Calculated properties

- BaPb2P2 (R-3m, #166): r2SCAN meta-GGA total magnetic moment per atom 0.00 μB per atom
- Th3Mg2Si3 (P6_3/mcm, #193): r2SCAN meta-GGA total magnetic moment per atom 0.00 μB per atom
- In2SiF6 (Fm-3m, #225): r²SCAN+rVV10 total magnetic moment per atom 0.00 μB per atom
- CsPt4Si4 (I422, #97): r2SCAN meta-GGA total magnetic moment per atom 0.00 μB per atom
- BaNi2Ge2 (I4/mmm, #139): r²SCAN+rVV10 total magnetic moment per atom 0.00 μB per atom
- BaCdPb3 (I4mm, #107): r2SCAN meta-GGA total magnetic moment per atom 0.00 μB per atom
- In (C2/m, #12): r²SCAN+rVV10 total magnetic moment per atom 0.00 μB per atom
- Cu2HgI4 (I-4): HSE06 hybrid DFT total magnetic moment per atom 0.00 μB per atom
- Si7O13 (P2_1, #4): r2SCAN meta-GGA total magnetic moment per atom 0.00 μB per atom
- RbAuN4 (I4/mmm, #139): r2SCAN meta-GGA total magnetic moment per atom 0.00 μB per atom
- LuNiP (I41md): r2SCAN meta-GGA total magnetic moment per atom 0.00 μB per atom
- MgRh2Tl (Fm-3m, #225): r2SCAN meta-GGA total magnetic moment per atom 0.00 μB per atom
- Cs2TiWN4 (I-4): r2SCAN meta-GGA total magnetic moment per atom 0.00 μB per atom
- OsOBr2 (Immm): optB86b-vdW (remark: the magnetic order is undecided) total magnetic moment per atom 0.00 μB per atom
- TiNbCN (P4/mmm, #123): r2SCAN meta-GGA total magnetic moment per atom 0.00 μB per atom
- LiBCl4 (I-4, #82): DFT (PBEsol) total magnetic moment per atom 0.00 μB per atom
- LiSi (P4/mmm): r2SCAN meta-GGA total magnetic moment per atom 0.00 μB per atom
- rock-salt LaTe: r2SCAN meta-GGA total magnetic moment per atom 0.00 μB per atom
- PoS2 (P-3m1, #164): r²SCAN+D4 total magnetic moment per atom 0.00 μB per atom
- BaBeF4 (I41/amd): r²SCAN+rVV10 total magnetic moment per atom 0.00 μB per atom
- MgHfZr (P-3m1, #164): r2SCAN meta-GGA total magnetic moment per atom 0.00 μB per atom
- CaAl2Te4 (R-3m, #166): r²SCAN+rVV10 total magnetic moment per atom 0.00 μB per atom
- BaZnSb8 (P4/nmm): DFT (PBEsol) total magnetic moment per atom 0.00 μB per atom
- Sn5Sb4Te3 (P3m1, #156): rev-vdW-DF2 total magnetic moment per atom 0.00 μB per atom
- manganosite (MnO): r²SCAN+U total magnetic moment per atom 0.00 μB per atom
- Sr2GeO4 (Pna2_1, #33): r2SCAN meta-GGA total magnetic moment per atom 0.00 μB per atom
- AlB2-type YSi2: r2SCAN meta-GGA total magnetic moment per atom 0.00 μB per atom
- YBi2O4Cl (P4/mmm, #123): DFT-LDA total magnetic moment per atom 0.00 μB per atom
- MgIrCuSn (F-43m, #216): r²SCAN+rVV10 total magnetic moment per atom 0.00 μB per atom
- α-SnSe: vdW-DF-cx total magnetic moment per atom 0.00 μB per atom
- TlLaCd3Se5 (P3m1, #156): r²SCAN+rVV10 total magnetic moment per atom 0.00 μB per atom
- NiInO3 (R3, #146): r²SCAN+U total magnetic moment per atom 0.20 μB per atom